Computed values

MACE-MPA-0 (machine-learned potential) run on Ca2Mg2SiGe (Pmc21, #26) finished: softest optical mode frequency at q = 0 (negative if unstable) = 98.33 cm^-1
LDA run on KLaO2 (P63/mmc, #194) finished: softest optical mode frequency at q = 0 (negative if unstable) = 38.43 cm^-1, ε∞ (isotropic average) = 3.790, zero-frequency electronic refractive index (directional average) = 1.947, optical birefringence (extraordinary minus ordinary) = -0.211
HSE06 run on AgInCl4 (I-4, #82), at 3 GPa finished: softest optical mode frequency at q = 0 (negative if unstable) = 34.59 cm^-1
r²SCAN run on V2B3 (Cmcm, #63) finished: softest optical mode frequency at q = 0 (negative if unstable) = 192.8 cm^-1
MACE-MPA-0 (machine-learned potential) run on LaMgZn2 (Amm2, #38) (remark: doubtful: it relaxed to a cell whose proportions differ from the given one's by over 8%) finished: softest optical mode frequency at q = 0 (negative if unstable) = 82.09 cm^-1
GGA-PBEsol run on MgYPd4 (F-43m, #216) finished: softest optical mode frequency at q = 0 (negative if unstable) = 30.62 cm^-1
GGA-PBEsol run on ZrGeO4 (I41/a), +4.5% biaxial strain in the (001) plane finished: softest optical mode frequency at q = 0 (negative if unstable) = 160.9 cm^-1, ε∞ (isotropic average) = 5.167, zero-frequency electronic refractive index (directional average) = 2.273, optical birefringence (extraordinary minus ordinary) = -0.076
GGA-PBEsol run on InGa2BAs4 (R3m, #160), -1.6% biaxial strain in the (0001) plane finished: softest optical mode frequency at q = 0 (negative if unstable) = 37.88 cm^-1
r²SCAN run on silicon diselenide (SiSe2) (I-42d, #122), +1.2% biaxial strain in the (001) plane finished: softest optical mode frequency at q = 0 (negative if unstable) = 70.55 cm^-1, direction-averaged lattice contribution to the thermal conductivity at 300 K = 6.869 W m-1 K-1, 300 K lattice thermal conductivity (LTC) transverse to the c axis = 6.498 W m-1 K-1, κL,c(300 K) = 7.613 W m-1 K-1, Tr(κL)/3 at 300 K with zero isotopic mass variance = 7.205 W m-1 K-1
rVV10 run on Ge5SnS5Te (P3m1, #156), -2.4% biaxial strain in the (0001) plane finished: softest optical mode frequency at q = 0 (negative if unstable) = 20.49 cm^-1
MACE-MPA-0 (machine-learned potential) run on Nb2AuC (R-3m, #166) finished: softest optical mode frequency at q = 0 (negative if unstable) = 68.79 cm^-1
PET-OMat-S (machine-learned potential) run on B11 TiAu (P4/nmm, #129), +0.8% uniaxial strain along [001] finished: softest optical mode frequency at q = 0 (negative if unstable) = 93.31 cm^-1
GGA-PBEsol run on NbWRu6Si4 (I4/mmm, #139), at 6 GPa finished: softest optical mode frequency at q = 0 (negative if unstable) = 77.54 cm^-1
HISS run on ZnTeO4 (P2/c, #13), on the lattice of ZnWO4 finished: softest optical mode frequency at q = 0 (negative if unstable) = 124.9 cm^-1
EAM (force field) run on PdCu3 (I4/mmm, #139) finished: softest optical mode frequency at q = 0 (negative if unstable) = 147.0 cm^-1
r²SCAN run on CuNiGe3O8 (Cm, #8), -0.75% biaxial strain in the (100) plane finished: softest optical mode frequency at q = 0 (negative if unstable) = 159.5 cm^-1
r²SCAN+D3(BJ) run on CuAlTe2 (Pm), at 2 GPa finished: softest optical mode frequency at q = 0 (negative if unstable) = 28.27 cm^-1
HSE06 run on Ca3Sn2PbTe6 (C2/m, #12), +1% biaxial strain in the (001) plane, other dimensions held finished: softest optical mode frequency at q = 0 (negative if unstable) = -47.23 cm^-1
PET-OMat-S (machine-learned potential) run on MgSn4Se5 (R-3m, #166), -0.5% biaxial strain in the (0001) plane finished: softest optical mode frequency at q = 0 (negative if unstable) = 31.74 cm^-1
HSE06 run on Ti2RhPtGa2 (P-6m2), +0.8% biaxial strain in the (0001) plane finished: softest optical mode frequency at q = 0 (negative if unstable) = 51.93 cm^-1
MACE-MPA-0 (machine-learned potential) run on rocksalt scandium monoselenide, +2% biaxial strain in the (001) plane, other dimensions held finished: softest optical mode frequency at q = 0 (negative if unstable) = 163.7 cm^-1
GGA-PBEsol run on TiNb3 (P4/nmm) finished: softest optical mode frequency at q = 0 (negative if unstable) = 27.96 cm^-1
GGA-PBEsol run on CsRbSbF5 (Amm2, #38), +1.6% biaxial strain in the (100) plane finished: softest optical mode frequency at q = 0 (negative if unstable) = 16.54 cm^-1, ε∞ (isotropic average) = 2.436, zero-frequency electronic refractive index (directional average) = 1.561
GGA-PBEsol run on LuLaN2 (R-3m) finished: softest optical mode frequency at q = 0 (negative if unstable) = -65.76 cm^-1